First-principles data

BaAg2In4 in Cmmm by r²SCAN -> unscreened plasma frequency 5.55 eV, rms band velocity at the Fermi level 9.48 ×10⁵ m/s, λ × ρ0 16.0 ×10⁻¹⁶ Ω m², lowest plasma frequency ωp 3.59 eV, Drude plasma energy (maximum over directions) 6.63 eV, resistivity–mean free path product along the best axis 11.9 ×10⁻¹⁶ Ω m²